Computed values

formula & space group & case & method & remark & result \\
\hline
β-Si$_3$N$_4$ & P6$_3$/m, No. 176 & substitutional iridium impurity at the silicon site (Ir$_{Si}$), atoms exchanged with reservoirs of the pure elements & HSE06 & an unsure finite-size correction; a hybrid suits this metal reservoir poorly; not checked against measurements & formation energy with Fermi level at valence band top (charge -5) 27.90 eV \\
the aqueous cleavage of the Si-Si bond of SiH2-Si on an edge of a ten-atom cage cut from silicon and capped with H, as on a (100) face (a cluster model of silicon) by F⁻ & - & 3 further explicit waters, etchant at 1 mol/L, an alternative to the lowest path found, direct path with no adduct & LC-ωPBE-D3(BJ)/SMD//B3LYP-D4 & this method missed its lab check; rough, as a constrained structure stands in for a saddle & Gibbs energy barrier at 25 °C (largest rise from the reactants or any minimum reached first) 117.7 kJ/mol \\